Simulation summary

Nd2InNO3 (I4mm) | MACE-MPA-0 (machine-learned potential) | volume 15.5 Å³/atom
ordered SrSe0.25Te0.75 (Cmmm), uniaxial [100] strain of -2.4% | GGA-PBEsol (remark: doubtful) | CBM effective mass 0.33 mₑ